Computed values

HSE06 on r2SCAN geometries run on heavily zinc-doped GaAlAs2 (P-4m2) with 12.5% aluminum-site substitution (1.4×10²¹ cm⁻³), ordered alloy, periodic dopants in charge state q = 0, undoped lattice parameters from r2SCAN, w/o SOC (remark: this method missed its lab check) finished: energy upshift ΔE of the fundamental absorption edge = 0.250 eV, m*_opt (holes) = 0.485 m_e, unscreened Drude plasma energy = 1.97 eV
TASK on r2SCAN geometries run on ZnO (P63mc) with P on 6.25% of the Zn sites (2.6×10²¹ cm⁻³), periodic array of neutral dopants, at the undoped r2SCAN lattice, site symmetry m, no spin-orbit coupling (remark: the same calculation in HSE06 missed its lab check) finished: absorption-edge blueshift of the pristine host in the rigid-band approximation (RBA) at equivalent electron doping = 1.948 eV, m*_opt (undoped host, rigid bands, same electron concentration) = 0.559 m_e, unscreened plasmon energy of the undoped host at matched electron density in the rigid-band approximation (RBA) = 2.55 eV
LAK on r2SCAN geometries run on Zn2SnO4 (P4122) with Ce on 12.5% of the Zn sites (3.1×10²¹ cm⁻³), periodic array of neutral dopants, site beside 4 O, at the undoped r2SCAN lattice, no spin-orbit coupling (remark: the same calculation in HSE06 missed its lab check) finished: absorption-edge blueshift of the pristine host in the rigid-band approximation (RBA) at equivalent electron doping = 1.902 eV, m*_opt (undoped host, rigid bands, same electron concentration) = 0.575 m_e, unscreened plasmon energy of the undoped host at matched electron density in the rigid-band approximation (RBA) = 2.72 eV
TASK on r2SCAN geometries run on InSb (space group F-43m) doped with 2.3×10²⁰ cm⁻³ Si occupying 1.56% of the In sublattice, periodic doping, neutral charge state, lattice vectors held at pristine r2SCAN+rVV10 values, SOC off (remark: the same calculation in HSE06 missed its lab check; the sampled k-points may miss some valleys) finished: optical bandgap increase of the undoped host with as many excess electrons in a homogeneous neutralizing background = 0.956 eV, optical effective mass of the undoped host with the same number of electrons added in a jellium background = 0.175 m_e, bare free-carrier plasmon energy of the impurity-free host with the same number of added electrons in jellium = 1.33 eV
LAK on r2SCAN geometries run on ZnSe (F-43m) with Cl on 3.12% of the Se sites (6.9×10²⁰ cm⁻³), periodic array of neutral dopants, at the undoped r2SCAN lattice, no spin-orbit coupling (remark: the same calculation in HSE06 missed its lab check; the sampled k-points may miss some valleys) finished: optical bandgap increase of the undoped host with as many excess electrons in a homogeneous neutralizing background = 1.192 eV, optical effective mass of the undoped host with the same number of electrons added in a jellium background = 0.400 m_e, bare free-carrier plasmon energy of the impurity-free host with the same number of added electrons in jellium = 1.54 eV
HSE06 on r2SCAN geometries run on heavily beryllium-doped GaAlAs2 (P-4m2) with 12.5% aluminum-site substitution (1.4×10²¹ cm⁻³), ordered alloy, periodic dopants in charge state q = 0, undoped lattice parameters from r2SCAN, w/o SOC (remark: this method missed its lab check) finished: energy upshift ΔE of the fundamental absorption edge = 0.313 eV, m*_opt (holes) = 0.486 m_e, unscreened Drude plasma energy = 1.97 eV
DFT (r2SCAN) run on InSb (space group F-43m) doped with 2.3×10²⁰ cm⁻³ Ge occupying 1.56% of the Sb sublattice, periodic doping, neutral charge state, lattice vectors held at pristine r2SCAN+rVV10 values, SOC off (remark: the same calculation in HSE06 missed its lab check) finished: absorption-edge blueshift of the pristine host in the rigid-band approximation (RBA) at equivalent hole doping = 0.257 eV, optical mass m_opt of the pristine host in the rigid-band approximation (RBA) at equivalent hole doping = 0.364 m_e, unscreened plasma energy Ep for an equal density of holes in the frozen band structure of the undoped crystal = 0.924 eV
HSE06 on r2SCAN geometries run on GaAs (F-43m) with 6.25% of the As atoms replaced by Sn (1.4×10²¹ cm⁻³), periodically repeated neutral dopants, lattice constants fixed at the undoped r2SCAN values, no SOC (remark: this method missed its lab check) finished: absorption-edge blueshift of the pristine host in the rigid-band approximation (RBA) at equivalent hole doping = 0.652 eV, optical mass m_opt of the pristine host in the rigid-band approximation (RBA) at equivalent hole doping = 0.428 m_e, unscreened plasma energy Ep for an equal density of holes in the frozen band structure of the undoped crystal = 2.10 eV
LAK on r2SCAN geometries run on heavily silicon-doped GaAlAs2 (P-4m2) with 6.25% arsenic-site substitution (1.4×10²¹ cm⁻³), ordered alloy, periodic dopants in charge state q = 0, undoped lattice parameters from r2SCAN, w/o SOC (remark: the same calculation in HSE06 missed its lab check) finished: absorption-edge blueshift of the pristine host in the rigid-band approximation (RBA) at equivalent hole doping = 0.330 eV, optical mass m_opt of the pristine host in the rigid-band approximation (RBA) at equivalent hole doping = 0.526 m_e, unscreened plasma energy Ep for an equal density of holes in the frozen band structure of the undoped crystal = 1.89 eV
DFT (r2SCAN) run on InSb (F-43m) with C on 6.25% of the Sb sites (9.0×10²⁰ cm⁻³), periodic array of neutral dopants, at the undoped r2SCAN+rVV10 lattice, no spin-orbit coupling (remark: the same calculation in HSE06 missed its lab check; the doped cell's gap is inverted) finished: energy upshift ΔE of the fundamental absorption edge = 0.229 eV
HSE06 on r2SCAN geometries run on heavily beryllium-doped GaAlAs2 (P-4m2) with 12.5% gallium-site substitution (1.4×10²¹ cm⁻³), ordered alloy, periodic dopants in charge state q = 0, undoped lattice parameters from r2SCAN, w/o SOC (remark: this method missed its lab check) finished: absorption-edge blueshift of the pristine host in the rigid-band approximation (RBA) at equivalent hole doping = 0.389 eV, optical mass m_opt of the pristine host in the rigid-band approximation (RBA) at equivalent hole doping = 0.494 m_e, unscreened plasma energy Ep for an equal density of holes in the frozen band structure of the undoped crystal = 1.95 eV
TASK on r2SCAN geometries run on CdTe (F-43m) with N on 1.56% of the Te sites (2.3×10²⁰ cm⁻³), periodic array of neutral dopants, at the undoped r2SCAN+rVV10 lattice, no spin-orbit coupling (remark: the same calculation in HSE06 missed its lab check) finished: energy upshift ΔE of the fundamental absorption edge = 0.002 eV, m*_opt (holes) = 0.632 m_e, unscreened Drude plasma energy = 0.702 eV